First-principles data

| Crystal | System | Method | Remark | Electron-impact ionisation rate coefficient for Maxwellian electrons at kT = 2 eV [m³/s] | Electron-impact ionisation rate coefficient for Maxwellian electrons at kT = 3 eV [m³/s] | Electron-impact ionisation rate coefficient for Maxwellian electrons at kT = 5 eV [m³/s] | Electron-impact ionisation rate coefficient for Maxwellian electrons at kT = 10 eV [m³/s] |
|---|---|---|---|---|---|---|---|
| gaseous AlMeCl | name: chloro(methyl)aluminium | binary-encounter-Bethe (BEB) theory on Hartree-Fock orbitals with an ωB97M-V threshold | not checked against measurements | 5.2e-16 | 3.1e-15 | 1.7e-14 | 7.6e-14 |